{"compound": "Pt5InGe", "space_group": "P4/mmm", "method": "PET-OMAD-S (machine-learned potential)", "elastic stiffness c44 [GPa]": 77.36, "Hill-averaged Poisson ratio": 0.351, "longitudinal sound speed in the polycrystalline material [km s⁻¹]": 4.131, "polycrystalline shear wave velocity [km s⁻¹]": 1.979, "θ_D^el [K]": 262.4}
{"compound": "GeSi3", "space_group": "P-4m2", "system": "on the lattice of SnSi3", "method": "MACE-MPA-0 (machine-learned potential)", "elastic stiffness c44 [GPa]": 42.00, "Hill-averaged Poisson ratio": 0.168, "longitudinal sound speed in the polycrystalline material [km s⁻¹]": 5.893, "polycrystalline shear wave velocity [km s⁻¹]": 3.722, "θ_D^el [K]": 422.8}
{"compound": "TaMoSi3C5", "space_group": "R3m, No. 160", "method": "SevenNet-l3i5 (machine-learned potential)", "elastic stiffness c44 [GPa]": 38.97, "Hill-averaged Poisson ratio": 0.342, "longitudinal sound speed in the polycrystalline material [km s⁻¹]": 7.019, "polycrystalline shear wave velocity [km s⁻¹]": 3.441, "θ_D^el [K]": 507.4}
{"compound": "CaCu", "space_group": "Pm-3m, No. 221", "system": "in the unit cell of CaZn", "method": "r2SCAN", "elastic stiffness c44 [GPa]": 14.87, "Hill-averaged Poisson ratio": 0.258, "longitudinal sound speed in the polycrystalline material [km s⁻¹]": 3.696, "polycrystalline shear wave velocity [km s⁻¹]": 2.110, "θ_D^el [K]": 240.7}